Calculations on V_O with added F near the a-Al2O3/a-InGaZn4O7 interface (1.0 Å into the amorphous InGaZn4O7 from interface 1) with r2SCAN (remark: one site in one model; a lower structure may be missing; not checked against measurements) yield an E_b(F) referenced to F interstitial 7.0 Å inside a-InGaZn4O7, bound > 0, E_F = E_V of a-InGaZn4O7 of 1.34 eV, an E_b(F) referenced to F interstitial 7.0 Å inside a-InGaZn4O7, bound > 0, E_F = midgap of a-InGaZn4O7 of 1.34 eV and a binding energy (positive if bound) relative to interstitial F 7.0 Å into the amorphous InGaZn4O7, Fermi level at the CBM of amorphous InGaZn4O7 of 1.34 eV.